Calculated properties

At the B2GP-PLYP-D3(BJ)//ωB97X-D3(BJ) level, the GaCl(AsH3) + Cl⁺ + 2e⁻ channel in the electron ionization of gas-phase GaCl2(AsH3) (remark: not checked against measurements) shows a thermochemical threshold energy at 0 K of 15.14 eV.
According to PBE0-D3(BJ), the gas-phase reaction Zn(SH)2 → Zn(SH) + SH has a Zn-S distance to the leaving ligand in the reactant of 2.144 Å, a total Wiberg-Mayer bond order to the leaving ligand of 0.58, a relaxed force constant of the bond that breaks of 220 N/m, a Bader charge on the leaving ligand in the reactant of -0.43 e and an electronic dissociation energy to unrelaxed fragments of 355 kJ/mol.
At the r2SCAN on r2SCAN+rVV10 geometries level, a surface Al atom (bonded to 9 Al, and to Zr of the adsorbate; level with the adsorbate-free surface's top heavy atom; one of 2 alike) beside intact adsorbed ZrCl4 on pristine Al(111) (θ = 0.91 nm⁻²) shows a Bader charge of Al (ground state) of -0.13 e and a Bader charge of Al (with the core hole, counting its charge) of -1.57 e.
According to HSE06-D3(BJ)//r2SCAN+rVV10, the reaction Al(hfac)* + F* + Hhfac(g) → Al(hfac)2* + HF(g) at a top Al atom (originally bonded to 5 F) on surface site with coordination number 5 on α-AlF3(01-12) (cell area 1.92 nm²) (remark: not checked against measurements; a state may be metastable) has a reaction energy of the ligand's uptake of 1.32 eV.
At the ωB97M-V/SMD//B3LYP-D4 with no outer waters level, the aqueous equilibrium [As(OH)3] + C6H6O2 ⇌ [As(C6H4O2)(OH)] + 2 H2O (ligand, in any protonation state: catecholate) (remark: not checked against measurements, and ωB97M-V/SMD's mean absolute error on binding constants is 8.1 log units) shows a log10 of the equilibrium constant at 25 °C of 1.1 and a standard Gibbs energy of reaction at 25 °C of -6.5 kJ/mol.
At the HSE06-D3//r2SCAN+rVV10 level, SiMe3(OEt) adsorbed on α-cristobalite SiO2(101) with 4.9 single silanols per nm² (associative (non-dissociative) adsorption at 0.61 nm⁻²) (remark: the same calculation in r2SCAN+rVV10 missed its lab check) shows an adsorption energy (negative if bound) of -0.93 eV.
According to r2SCAN+rVV10//rev-vdW-DF2, the reaction Ru(acac)2(CO)2* → Ru(acac)2(CO)* + CO* on Ru(0001) precovered with 1.9 acac per nm² (1.59 nm² cell, acac: acetylacetonate) (remark: the same calculation in rev-vdW-DF2 missed its lab check on clean surfaces' barriers; the saddle has no imaginary mode on a rigid slab) has an activation barrier from the adsorbed reactant of 0.84 eV.
At the HSE06 level, the vacancy–nitrogen complex (VO–NO) in cubic diindium trioxide (at the global minimum of its migration energy profile) (remark: a rival form or path lies close; not checked against measurements) shows a relaxation volume (charge +1, Fermi level at the valence band top) of 4.3 Å³ and a relaxation volume (charge +1, Fermi level at the conduction band bottom) of 10.2 Å³.
At the PBEsol on HSE06 geometries level, a regular Hf atom (as a self-trapping site) (charge -2; 2.0 Å into the amorphous HfO2 from the interface; nearest its centre are Hf at 0.0 Å, O at 2.0 Å and O at 2.1 Å) in a stack of amorphous HfO2 on an amorphous SiO2 substrate (remark: atoms' shifts narrowly missed their lab check; one small model of the interface; includes a wider rearrangement of the stack) shows an initial-state O 1s binding-energy shift caused by the defect (one atom 2.3 Å from the defect's centre, the higher in value of 2 sorts there) of 0.34 eV, an initial-state Hf 4f binding-energy shift caused by the defect (one atom 2.9 Å from the defect's centre) of -0.95 eV, an initial-state Hf 4f binding-energy shift caused by the defect (one atom 3.0 Å from the defect's centre) of -0.96 eV, an initial-state Hf 4f binding-energy shift caused by the defect (one atom 3.2 Å from the defect's centre) of -0.23 eV, an initial-state Hf 4f binding-energy shift caused by the defect (one atom 3.3 Å from the defect's centre) of -0.22 eV and an initial-state Si 2p binding-energy shift caused by the defect (one atom 3.4 Å from the defect's centre) of -0.12 eV.
At the r2SCAN + Landauer transport level, Sn at the Σ9 (114)[1-10] symmetric tilt grain boundary in bcc Mo (substitutional at Mo site, 2.37 solute atoms/nm²) (remark: this method missed its lab check on pure metals' clean boundaries; may not be converged) shows a specific resistance added to the clean boundary's of 0.037 fΩ m², a specific resistance of 0.928 fΩ m², a mean electron reflection probability of 53.3 % and a Landauer conductance per area of 0.5741 ×10¹⁵ S/m².
At the PBEsol level, Co5 cluster adsorbed on monolayer MoSe2 (adsorption only, no surface reaction) (remark: the same calculation in r2SCAN+rVV10 missed its lab check; rests on an intact structure that is metastable against reacting with the surface; the flat form isn't level) shows an energy of the heaped or upright form less the flat-lying form of -1.26 eV.
According to r2SCAN+rVV10, the reaction Si-O + HCl → Si-Cl + H-O of one molecule with one Si-O bond in organosilicate glass (SiCOH) with one methyl group to each Si (modelled as Si22C22O33H66) (at one 1.64 Å bond picked for a low transition state, with the attacked Si bonded to O at 1.61, O at 1.64, O at 1.64 and C at 1.84 Å, and the leaving O to 2 Si at an angle of 127° to the bond, with the molecule beside it, before it reacts) (remark: the glass is a bond-switching model) has a distance from the attacked Si to the leaving O of 1.66 Å, a distance from the attacked Si to the molecule's Cl of 4.19 Å, a distance from the molecule's Cl to the transferred H of 1.31 Å and a distance from the leaving O to the transferred H of 1.79 Å.